First-principles data

According to r2SCAN, the (001) surface of intermetallic Fe3Ni2 in Immm (terminated by Fe over Ni, Fe and Ni) has an outward relaxation of surface Fe atoms relative to the slab center of -0.21 Å.

At the r2SCAN+rVV10 with HSE06 band edges level, a Te vacancy defect in Ba2Ge2Te5 in Pna2_1 (Wyckoff position 4a at (0.08, 0.7, 0.55), chemical potentials most favourable to the defect) (remark: further charges may be stable; From another starting structure this defect rearranged the whole cell, so a lower form exists, its energies are upper limits, and its levels may be wrong) shows a midgap formation energy of 0.79 eV.

At the HSE06 level, the (101) surface of strontium copper fluoride SrCuF4 in I4/mcm (terminated by F over Sr, from the bulk band edges) shows a VBM depth below vacuum of 7.51 eV.

According to r2SCAN, Zn3P2S8 in P-4n2 has a formation energy per atom of -0.58 eV atom⁻¹.

At the HSE06 level, C on O's site next to Ca on Ga's site in β-Ga2O3 in C2/m shows an Eb (positive if bound) for Fermi level at the conduction band minimum of -1.23 eV and an Eb (positive if bound) for neutral defects of 1.90 eV.

According to r2SCAN, the (001) surface of dimolybdenum nitride (Mo2N) in Pmmn (terminated by N over Mo) has a surface energy of 2.04 J/m².

According to PBE0, C on the N site adjacent to Al on the Si site in disilicon dinitride oxide (Si2N2O) in Cmc2_1 has an E(0/−1) - E_VBM of 1.62 eV and an E(−1/−2) - E_VBM of 4.22 eV.

At the r2SCAN level, the (11-1) surface of BeP2 in C2/c (ending in Be3P3 over BeP5) shows an outward relaxation of surface Be atoms relative to the slab center of -0.44 Å and an outward relaxation of surface P atoms relative to the slab center of 0.17 Å.

At the r2SCAN level, gallium vanadate (GaVO4) in C2/m shows an E above hull of 24 meV atom⁻¹, a cohesion energy of 5.45 eV atom⁻¹ and a calculated density of 4.52 g/cm3.

At the HSE06 level, interstitial Cu in monoclinic HfO2 in P21/c shows a total spin moment for q = +3 of 0 Bohr magnetons, a total spin moment for q = +2 of 1 Bohr magnetons, a total spin moment for q = +1 of 0 Bohr magnetons and a total spin moment for q = -1 of 0 Bohr magnetons.

At the r2SCAN+rVV10 level, the (100) surface of SrCaZnAs2 in Cmc21 (ending in SrCaZnAs2 over SrCaZnAs2, from the bulk band edges) shows an EA of 2.90 eV.

According to r2SCAN, Al and Pt on each other's sites in SrPt3Al2 in P6/mmm (charge: 0) has a close anti-site pair energy of 2.33 eV.

At the HSE06 level, an Al vacancy defect adjacent to Y on the Al site in sapphire (aluminum oxide) (remark: Y_Al–v_Al(+1) can rearrange into a lower defect; the host may rearrange around Y_Al–v_Al(+1); Y_Al–v_Al can rearrange into a lower defect; another spin is within 0.1 eV) shows a total spin moment for q = +1 of 2 Bohr magnetons.

According to r2SCAN with HSE06 band edges, Cl on the O site in brannerite-type zinc metavanadate (4i, frac. coords. 0.35 0 0.89, growth conditions minimizing the defect's E_form) has an E_form at the VBM (q = +1) of -1.23 eV and an E_form at the VBM (q = 0) of 1.18 eV.

At the HSE06 level, F at an interstitial site adjacent to B on the C site in 4H-silicon carbide (remark: B_C–F_i(+4) may not be converged) shows a total spin moment for q = +4 of 0 Bohr magnetons.

At the r2SCAN level, the (0001) surface of BaZnSi in P63/mmc (ending in half a plane of Ba over ZnSi) shows a surface energy of 0.84 J/m².

At the r2SCAN with HSE06 band edges level, Ni on Ta's site in AlTaO4 in Pbcn (in the growth that favours it most) (remark: further charges may be stable) shows a midgap formation energy of 2.05 eV.

According to r2SCAN with HSE06 band edges, interstitial O in CaGe4O9 in C2 has a no. of unpaired e⁻ (charge +2) of 0.00, a no. of unpaired e⁻ (charge +1) of 1, a no. of unpaired e⁻ (charge 0) of 0.00 and a no. of unpaired e⁻ (charge -2) of 0.00.

According to r2SCAN with HSE06 band edges, interstitial Al in aluminium selenide (Al2Se3) in Cc (Δμ at the growth limit of lowest defect ΔHf) (remark: further charges may be stable) has an E_form at the VBM (q = -3) of 10.85 eV.

According to r2SCAN with HSE06 band edges, Cl on the O site in magnesium tungsten oxide Mg3WO6 in R-3 (18f (0.02, 0.2, 0.4)) (remark: further charges may be stable) has a no. of unpaired e⁻ (charge +1) of 0.00 and a no. of unpaired e⁻ (charge 0) of 1.

According to r2SCAN+rVV10 with HSE06 band edges, Se on the Hg site in mercury beryllium selenide Hg4BeSe5 in I-4 (Δμ at the growth limit of lowest defect ΔHf) (remark: further charges may be stable) has a midgap formation energy of 1.20 eV.

According to r2SCAN, the (101) surface of marcasite FeS2 in Pnnm (ending in S over Fe) has an outward relaxation of surface S atoms relative to the slab center of -0.07 Å.

According to r2SCAN, the (100) surface of vanadium oxide V4O9 in Pnma (terminated by O over V, O and O) has a surface energy of 0.37 J/m².

At the r2SCAN with HSE06 band edges level, AgCuGeSe3 in Cc (remark: only lower bounds) shows a p-type pinning level above the valence band edge of -0.51 eV and an n-type pinning energy below the conduction band minimum of -0.16 eV.

At the r2SCAN level, the (110) surface of barium niobium oxide Ba5Nb2O10 in Cmc2_1 (terminated by half a plane of Ba4O2 over O) shows a surface energy of 0.70 J/m².

At the r2SCAN with HSE06 band edges level, interstitial N in Hf2(CN2)N2 in P-3m1 (remark: further charges may be stable) shows an E(+3/+2) - E_VBM of 0.70 eV, an E_CBM - E(+3/+2) of 2.85 eV, an E(+2/+1) - E_VBM of 0.75 eV, an E_CBM - E(+2/+1) of 2.79 eV, an E(+1/−1) - E_VBM of 1.04 eV and an E_CBM - E(+1/−1) of 2.50 eV.

At the r2SCAN level, the (101) surface of ytterbium osmium silicide YbOs2Si2 in I4/mmm (terminated by half a plane of Yb over Os) shows a surface energy of 2.44 J/m².

At the r2SCAN level, the (111) surface of Ca5CuO6 in C2/m (ending in Ca2O2 over CaCuO2) shows a surface energy of 0.88 J/m².

At the r2SCAN level, the (001) surface of sodium silver fluoride NaAgF4 in I4/mcm (terminated by half a plane of Ag over 2 F, from the bulk band edges) shows an EA of 7.23 eV.

At the r2SCAN level, the (101) surface of praseodymium iron germanide PrFeGe3 in I4mm (terminated by half a plane of Pr over Ge) shows a work function of 3.07 eV.

According to r2SCAN, the (100) surface of KTb2CuS4 in Cmcm (ending in KTb2CuS4 over KTb2CuS4) has an outward relaxation of surface K atoms relative to the slab center of 0.13 Å, an outward relaxation of surface Cu atoms relative to the slab center of -0.36 Å and an outward relaxation of surface Tb atoms relative to the slab center of -0.27 Å.

According to HSE06, the (010) surface of lanthanum gadolinium oxide La5Gd3O12 in P1 (terminated by GdO3 over La, from the bulk band edges) has an EA of 0.11 eV.